Calculated properties

Cu6CdO8 [Fm-3m, No. 225]
functional: r2SCAN
shear modulus of elasticity: 44 GPa
Young's modulus of elasticity: 119 GPa

Ag24CuSb7O32 [P1]
functional: r2SCAN
shear modulus of elasticity: 20 GPa
Young's modulus of elasticity: 57 GPa